Formula	Space group	System	Functional	Remark	Magnetization M [μ_B/atom]	measured
HfMo2ReS8	No. 156	-	PBE+D3(BJ)	-	0.0	-
V4InO10	No. 12	-	PBE+U	-	0.1	-
PVSe4	No. 187	-	LDA	-	0.1	-
BiVS4	No. 10	-	PBE+D3(BJ)	-	0.0	-
EuFe6Co6C6	No. 166	-	PBE+U	-	0.0	-
bcc Fe	Im-3m	-	GGA-PBEsol	-	2.2	saturation moment per atom = 2.22 μB (bulk)
VSe2 (vanadium diselenide)	-	two-dimensional crystal	GGA-PBE	doubtful	0.2	-
Ti3Ru2Al3	No. 25	-1.6% uniaxial deformation along [100]	r²SCAN	-	0.2	-